First-principles data

α-cristobalite SiO$_{2}$ (101) with silanol number α$_{OH}$ = 4.9 nm⁻² (single silanols), Mo atom (in C2H5Cl3Mo; bonded to C and 3 Cl, and to O of the surface) of the adsorbed product of the step O-MoCl4* + BEt3 → O-MoEtCl3* + BEt2Cl (earlier: MoCl5 binds at O-H and loses Cl as HCl), θ = 0.61 nm⁻²; PBEsol ΔSCF on r2SCAN+rVV10 geometries (remark: not checked against measurements; the product may have lower forms; about the mean of a spin-split line; functionals disagree widely; less sure for a transition metal in a compound); core-level Mo 3d5/2 binding-energy shift (relative to Mo bonded to 6 C in gaseous hexacarbonylmolybdenum) 2.42 eV